First-principles data

r2SCAN+rVV10 run on K3SbSe3 (P2_13), (201) surface plane finished: surface energy γ = 0.37 J/m^2